## Ge2ScSbTe5 (R3m)
rev-vdW-DF2 results
bulk elastic modulus: 31 GPa

## Sn2GeSiO8 (Cmmm, no. 65), -2% uniaxial strain along [010]
GGA-PBEsol results
average volume per atom: 10.2 Å^3/atom